DFT results

* Zr2Cu3Si [R-3m]: LDA (remark: doubtful: a missing or small moment may come from starting with too little spin, or none) DOS within ~0.2 eV of E_F 1.322 states/eV per atom, highest spin magnetic moment among all atomic sites 0.000 μ_B
* BaMg3 [P63/mmc]: mBEEF DOS within ~0.2 eV of E_F 0.909 states/eV per atom
* La2Co4AsP3 [Amm2]: PBEsol DOS within ~0.2 eV of E_F 0.750 states/eV per atom, spin polarisation in the vicinity of the Fermi level 34.83 %, highest spin magnetic moment among all atomic sites 0.459 μ_B
* Sc3GeTe2 [P-3m1], lattice fixed to that of Y3GeTe2: HSE06 DOS within ~0.2 eV of E_F 0.468 states/eV per atom
* LaCuP [I41md]: r2SCAN DOS within ~0.2 eV of E_F 0.631 states/eV per atom, isotropically averaged Drude plasma energy 2.917 eV, Drude plasma frequency for light polarized in the basal plane 3.049 eV, Drude ħω_p (c-axis component) 2.635 eV, ρ × λ (directional average) 19.59 10⁻¹⁶ Ω m², bulk resistivity × MFP, basal plane 18.38 10⁻¹⁶ Ω m²
* NiPt5Fe2 [I4/mmm], ε_biax = -1.2% in the (001) plane: PBEsol DOS within ~0.2 eV of E_F 1.068 states/eV per atom, spin polarisation in the vicinity of the Fermi level -53.56 %, highest spin magnetic moment among all atomic sites 3.162 μ_B, energy difference ΔE with respect to the unstrained lattice 4.369 meV atom⁻¹, ⟨σ_∥⟩ (tension positive) -4.309 GPa
* Pb2Zn2S3Se [R-3m]: PBEsol DOS within ~0.2 eV of E_F 0.056 states/eV per atom
* VNb2Pt [P42/mmc]: vdW-DF DOS within ~0.2 eV of E_F 1.288 states/eV per atom, spin polarisation in the vicinity of the Fermi level 19.27 %, highest spin magnetic moment among all atomic sites 0.481 μ_B
* RuAu [P-3m1]: BEEF-vdW DOS within ~0.2 eV of E_F 0.848 states/eV per atom, mean Fermi velocity ⟨v_F⟩ 4.406 10⁵ m/s, isotropically averaged Drude plasma energy 5.806 eV, Drude plasma frequency for light polarized in the basal plane 6.634 eV, Drude ħω_p (c-axis component) 3.618 eV, ρ × λ (directional average) 8.021 10⁻¹⁶ Ω m²
* YGa2Si2 [C2/m]: PBEsol DOS within ~0.2 eV of E_F 0.434 states/eV per atom, isotropically averaged Drude plasma energy 6.116 eV, ρ × λ (directional average) 10.64 10⁻¹⁶ Ω m²
* Ti3Pd5 [P4/mmm], ε_biax = -1.6% in the (110) plane: r²SCAN+D3(BJ)-ATM DOS within ~0.2 eV of E_F 0.584 states/eV per atom
* Mg2LaZn2 [I4/mmm], -1% biaxial strain in the (110) plane: r2SCAN DOS within ~0.2 eV of E_F 0.790 states/eV per atom, energy difference ΔE with respect to the unstrained lattice 1.461 meV atom⁻¹, ⟨σ_∥⟩ (tension positive) -1.023 GPa
* Mo6PtCu [Pm-3]: vdW-DF-C09 DOS within ~0.2 eV of E_F 0.839 states/eV per atom
* NbRh2Al [P4/mmm], lattice fixed to that of MoRh2Al: r²SCAN+rVV10 DOS within ~0.2 eV of E_F 0.486 states/eV per atom, mean Fermi velocity ⟨v_F⟩ 6.298 10⁵ m/s, isotropically averaged Drude plasma energy 6.680 eV, Drude plasma frequency for light polarized in the basal plane 6.594 eV, Drude ħω_p (c-axis component) 6.850 eV, ρ × λ (directional average) 8.111 10⁻¹⁶ Ω m²
* ordered Mo0.375W0.625 [C2]: PBEsol DOS within ~0.2 eV of E_F 0.530 states/eV per atom, G_VRH 140.6 GPa, isotropic Young's modulus in the Voigt–Reuss–Hill (VRH) scheme 365.8 GPa, polycrystalline Poisson's ratio ν (Hill average) 0.301, v_L (polycrystal) 5.540 km s⁻¹, transverse acoustic velocity v_T in polycrystalline form 2.954 km s⁻¹
* Ca2CuSi [Amm2], lattice fixed to that of Ca2IrSi: rev-vdW-DF2 DOS within ~0.2 eV of E_F 0.757 states/eV per atom, mean Fermi velocity ⟨v_F⟩ 3.447 10⁵ m/s
* Ga4NP2Sb [P3m1], +2% uniaxial strain parallel to [1-100]: r²SCAN+rVV10 DOS within ~0.2 eV of E_F 0.089 states/eV per atom
* PdSn2 [Fm-3m], +3% uniaxial strain parallel to [001]: HSE06 (remark: doubtful: the k-mesh, or the interpolation on it, may be too coarse) DOS within ~0.2 eV of E_F 0.325 states/eV per atom, energy difference ΔE with respect to the unstrained lattice 1.470 meV atom⁻¹, σ_uniaxial (tensile > 0) 1.197 GPa
* Ga (gallium) [Cmcm], at a pressure of 9 GPa: mTASK DOS within ~0.2 eV of E_F 0.266 states/eV per atom, mean Fermi velocity ⟨v_F⟩ 16.47 10⁵ m/s
* InHgBi2Sb2 [Pm]: PBEsol DOS within ~0.2 eV of E_F 0.491 states/eV per atom, G_VRH 12.25 GPa, isotropic Young's modulus in the Voigt–Reuss–Hill (VRH) scheme 33.51 GPa, polycrystalline Poisson's ratio ν (Hill average) 0.367, v_L (polycrystal) 2.519 km s⁻¹, transverse acoustic velocity v_T in polycrystalline form 1.153 km s⁻¹
* BaLaTe2 [R-3m], (0001) in-plane biaxial strain of +2%, no out-of-plane cell relaxation: SOGGA DOS within ~0.2 eV of E_F 0.502 states/eV per atom, mean Fermi velocity ⟨v_F⟩ 5.321 10⁵ m/s, energy difference ΔE with respect to the unstrained lattice 8.425 meV atom⁻¹, ⟨σ_∥⟩ (tension positive) 1.820 GPa
* NbMoSi4 [C2/m]: r²SCAN+D3(BJ)-ATM DOS within ~0.2 eV of E_F 0.263 states/eV per atom
* Y2CdCu [P4/mmm]: PBEsol DOS within ~0.2 eV of E_F 0.907 states/eV per atom, mean Fermi velocity ⟨v_F⟩ 2.736 10⁵ m/s, G_VRH 31.47 GPa, isotropic Young's modulus in the Voigt–Reuss–Hill (VRH) scheme 82.05 GPa, stiffness matrix element C11 115.5 GPa, stiffness matrix element C12 36.18 GPa
* HfTiMnPt [P4mm]: HSE03 DOS within ~0.2 eV of E_F 0.426 states/eV per atom, mean Fermi velocity ⟨v_F⟩ 4.822 10⁵ m/s